DFT results

Within r2SCAN meta-GGA, La₂Ag₄Zn₃Ga (space group P4̄m2) is found to have a plasma frequency of 3.93 eV, an rms Fermi velocity ⟨v_F²⟩^(1/2) of 4.23 ×10⁵ m/s, a ρλ of 14.6 ×10⁻¹⁶ Ω m², a minimum plasma frequency of 2.99 eV, a maximum plasma frequency of 4.32 eV and a product of bulk resistivity and mean free path (ρ_0λ) along the optimal axis of 11.9 ×10⁻¹⁶ Ω m². Mg₃Rh₂ (space group I4/mmm) was studied in r2SCAN meta-GGA, where its plasma frequency equals 5.64 eV, its rms Fermi velocity ⟨v_F²⟩^(1/2) equals 7.36 ×10⁵ m/s, its ρλ equals 11.7 ×10⁻¹⁶ Ω m², its minimum plasma frequency equals 5.59 eV, its maximum plasma frequency equals 5.75 eV and its product of bulk resistivity and mean free path (ρ_0λ) along the optimal axis equals 11.6 ×10⁻¹⁶ Ω m². Within r2SCAN meta-GGA, LaY₄Au₅ (space group P4/mmm) is found to have a plasma frequency of 4.76 eV, an rms Fermi velocity ⟨v_F²⟩^(1/2) of 6.01 ×10⁵ m/s, a ρλ of 13.7 ×10⁻¹⁶ Ω m², a minimum plasma frequency of 3.23 eV, a maximum plasma frequency of 5.36 eV and a product of bulk resistivity and mean free path (ρ_0λ) along the optimal axis of 11.0 ×10⁻¹⁶ Ω m². Within r2SCAN meta-GGA, CaNi₂Al₂ (space group P4/nmm) is found to have a plasma frequency of 4.91 eV, an rms Fermi velocity ⟨v_F²⟩^(1/2) of 5.30 ×10⁵ m/s, a ρλ of 11.4 ×10⁻¹⁶ Ω m², a minimum plasma frequency of 3.88 eV, a maximum plasma frequency of 5.35 eV and a product of bulk resistivity and mean free path (ρ_0λ) along the optimal axis of 9.32 ×10⁻¹⁶ Ω m². Ca₂YRh (space group Amm2) was studied in r2SCAN+rVV10, where its plasma frequency equals 3.06 eV, its rms Fermi velocity ⟨v_F²⟩^(1/2) equals 4.46 ×10⁵ m/s, its ρλ equals 25.1 ×10⁻¹⁶ Ω m², its minimum plasma frequency equals 2.64 eV, its maximum plasma frequency equals 3.28 eV and its product of bulk resistivity and mean free path (ρ_0λ) along the optimal axis equals 22.5 ×10⁻¹⁶ Ω m². Y₂RuSnC (space group P4/mmm) was studied in r2SCAN meta-GGA, where its plasma frequency equals 5.01 eV, its rms Fermi velocity ⟨v_F²⟩^(1/2) equals 6.63 ×10⁵ m/s, its ρλ equals 13.2 ×10⁻¹⁶ Ω m², its minimum plasma frequency equals 4.59 eV, its maximum plasma frequency equals 5.76 eV and its product of bulk resistivity and mean free path (ρ_0λ) along the optimal axis equals 10.5 ×10⁻¹⁶ Ω m². Within r2SCAN meta-GGA, Ni₂PtCu (space group I4/mmm) is found to have a plasma frequency of 5.36 eV, an rms Fermi velocity ⟨v_F²⟩^(1/2) of 4.02 ×10⁵ m/s, a ρλ of 9.20 ×10⁻¹⁶ Ω m², a minimum plasma frequency of 5.09 eV, a maximum plasma frequency of 5.49 eV and a product of bulk resistivity and mean free path (ρ_0λ) along the optimal axis of 8.67 ×10⁻¹⁶ Ω m². TaNb₂W₅ (space group I4/mmm) was studied in r2SCAN meta-GGA, where its plasma frequency equals 7.12 eV, its rms Fermi velocity ⟨v_F²⟩^(1/2) equals 8.56 ×10⁵ m/s, its ρλ equals 8.90 ×10⁻¹⁶ Ω m², its minimum plasma frequency equals 6.55 eV, its maximum plasma frequency equals 7.38 eV and its product of bulk resistivity and mean free path (ρ_0λ) along the optimal axis equals 8.34 ×10⁻¹⁶ Ω m².